First-principles data

formula & case & method & remark & ¹³⁹La Fermi contact hyperfine coupling [MHz] & ¹³⁹La dipolar hyperfine term A_dip (A∥ = A_iso + 2A_dip) [MHz] \\
\hline
hexagonal La₂O₃ & copper replacing lanthanum, charge -1, spin 1/2, about Cs symmetry, nucleus: La with 7 O at 2.33 to 2.95 Å, 4.01 Å from the atom with the most spin & PBEsol on HSE06 geometries & hardly checked against measurements for such a metal; the isotropic part lacks core polarization & 5.99 & 2.84 \\